1. Heusler InAg₂Li (Fm3̄m, cubic): PBE+D3(BJ) mean density of states in a window of roughly ±0.2 eV centred on EF 0.269 states/eV per atom, average Fermi velocity 12.73 10⁵ m/s, modulus of rigidity (Hill average) 20.48 GPa, E_VRH 56.26 GPa, c11 82.20 GPa, c12 70.44 GPa
2. CdMgGeSiO₆ (R3, rhombohedral), -3% equibiaxial strain in (0001): DFT-PBEsol average electron effective mass 0.33 m_0
3. HfZrSn4S12, sheet: PBE0@PBE calculated band-gap energy 2.61 eV
4. PbSnO₂ (Cm, monoclinic): SevenNet-l3i5 (machine-learned potential) (remark: doubtful: it includes the strain energy of another functional's geometry) ΔHf -1.12 eV per atom